DFT (LDA) predicts that Ba2Ag2AsSb (P-6m2) (remark: doubtful: it includes the strain energy of another functional's geometry) has a formation enthalpy of -0.78 eV atom⁻¹.
DFT (LDA) predicts that Ti5Nb5Si6 (Cm) has a D(E) averaged from about 0.4 eV below to about 0.4 eV above EF of 0.809 states/eV per atom.
DFT-PBEsol gives I substituting for Se in CdSe (Fm-3m) (1 in 16) a D(E) averaged from about 0.4 eV below to about 0.4 eV above EF of 0.087 states/eV per atom.
DFT-r2SCAN predicts that the (100) surface of nickel silicide (NiSi) (Pmmn, orthorhombic) (slab thickness = 7.4 Å) has a D(E) averaged from about 0.2 eV below to about 0.2 eV above EF of 0.456 states/eV per atom.
DFT-PBEsol predicts that vanadium tantalum carbide (VTaC₂) (C2/m, monoclinic) has a Debye temperature from elastic constants of 689.2 K.
HSEsol gives a (100) film of indium telluride (In₂Te) (~9 Å thick, outermost In replaced by Ag) a calculated band gap Eg of 0.00 eV.
DFT-HSE06 predicts that the (100) surface of strontium lead selenide (Sr₄PbSe₅) (I4/m, tetragonal) (slab thickness = 14.7 Å) has an ionisation energy of 4.61 eV.
DFT-HSE06 predicts that a neutral vacancy on the Cu sublattice in Mg₂NiCu₃ intermetallic (R-3m, rhombohedral) (relative to the pure elements, supercell of 24 atoms) (remark: doubtful: it includes the strain energy of another functional's geometry) has an E_f of 1.04 eV.
DFT-HSE06 gives yttrium copper sulfide (YCuS₂) (P3m1, trigonal) a formation enthalpy of -1.59 eV atom⁻¹.
vdW-DF-cx gives the (101) surface of Sc2O (I41/amd) (11.9 Å film) a D(E) averaged from about 0.2 eV below to about 0.2 eV above EF of 0.921 states/eV per atom.
WC gives ScNi₅ intermetallic (P6/mmm, hexagonal) a net magnetic moment μ of 0.21 Bohr magnetons per atom.
DFT-r2SCAN predicts that In4GaAl3Sb8 (P1) has a calculated maximum bandgap in the neighbourhood of the Fermi energy of 0.723 eV and a calculated highest occupied to lowest unoccupied eigenvalue gap of 0.723 eV.
optB88-vdW predicts that a neutral vacancy on the Te sublattice (site 2 of 4) in hafnium zirconium niobium telluride (HfZr₂NbTe₈) (P-1, triclinic) (24-atom supercell) has a D(E) averaged from about 0.4 eV below to about 0.4 eV above EF of 0.472 states/eV per atom.
DFT-HSE06 predicts that a neutral vacancy on the Bi sublattice in barium scandium bismuth oxide (Ba₃ScBi₂O₉) (P-3m1, trigonal) (30-atom supercell) (remark: doubtful: the run may have ended in a false, metastable or unconverged electronic or spin state) has a D(E) averaged from about 0.4 eV below to about 0.4 eV above EF of 0.396 states/eV per atom.
DFT-PBEsol predicts that a Se-on-As substitution (site 2 of 2) in In₇As₂Sb₅ (P1, triclinic) (1 out of 4) (remark: doubtful) has a substitution energy E_sub of -0.27 eV.
WC gives AgZnCdTlS4 (I-4) a directional harmonic mean hole mass ⟨1/mh*⟩⁻¹ of 0.155 m0.
DFT-PBEsol predicts that AuCu₅ intermetallic (Cmmm, orthorhombic) has a D(E) averaged from about 0.2 eV below to about 0.2 eV above EF of 0.296 states/eV per atom.
r²SCAN+D4 predicts that I substituting for Te in tetradymite (Bi2Te2S) (R-3m) (1 in 14) has a substitution energy E_sub of 0.10 eV.
TASK predicts that a neutral vacancy on the Fe sublattice in Fe₄Pt₃Pd intermetallic (P4/mmm, tetragonal) (32-atom supercell) has a D(E) averaged from about 0.4 eV below to about 0.4 eV above EF of 0.585 states/eV per atom, an electron spin polarization in an energy window around EF of -57.90 %, a net spin magnetic moment per cell of 54.65 μB and a largest local spin magnetic moment μ_spin of 3.418 μB.
PET-OMAD-S (machine-learned potential) predicts that titanium vanadium germanide (Ti₄VGe₃) (I4/mcm, tetragonal) has a lowest zone-center optical phonon frequency (negative if imaginary) of 104.7 cm^-1.
PBEsol+U predicts that a F-on-O substitution (3-fold site) in NiZnGeO₄ (Cmcm, orthorhombic) (with 4.17% fluorine) (remark: not the ground state; doubtful: the moment doesn't fit the electron count, so bands are partly filled on this k-mesh) has a net spin magnetic moment per cell of 12.02 μB and a largest local spin magnetic moment μ_spin of 1.768 μB.
PET-MAD-S 1.6 (machine-learned potential) predicts that an In-on-Pb substitution (next to 3 S and 3 Te) in Pb₇S₂Te₅ (P-1, triclinic) (1 out of 14) has a substitution energy E_sub of 0.33 eV.
r²SCAN+SOC gives the (11-20) surface of Mg2CdHgSe4 (P3m1) (8.6 Å film) (remark: doubtful: it includes the strain energy of another functional's geometry) a surface energy γ of 0.36 J m-2.
r²SCAN+rVV10 gives the (110) surface of ordered HgS₀.₅Se₀.₅ (I-42d, tetragonal) (slab thickness = 10.6 Å) a surface energy γ of 0.34 J m-2.